Simulation summary

Within r²SCAN, orthorhombic Cd$_2$HgSeTe$_2$ (space group Imm2) is found to have a theoretical bandgap of 0.00 eV.
triclinic C$_4$H$_5$IN$_2$O (space group P$\bar{1}$) was studied in HISS+SOC, where its theoretical smallest valence-to-conduction band gap at the same k-point equals 5.458 eV.
orthorhombic Pb$_2$Si$_2$CGe$_3$ (space group Cmm2) was studied in SCAN, where its theoretical bandgap equals 0.00 eV.
Within HSE, monoclinic Pd$_5$Ag (space group C2/m) (+2% biaxial strain in the (001) plane) is found to have a theoretical bandgap of 0.00 eV.